{"compound": "AlGa2P3", "space_group": "P3m1", "system": "(0001)-plane biaxial strain: +2%", "method": "DFT (PBEsol)", "softest optical mode frequency at q = 0 (negative if unstable) [cm^-1]": 73.52}
{"compound": "GeSi9", "space_group": "I-4", "method": "SevenNet-0 (machine-learned potential)", "remark": "without LO-TO splitting", "highest optical phonon frequency at Γ [cm^-1]": 405}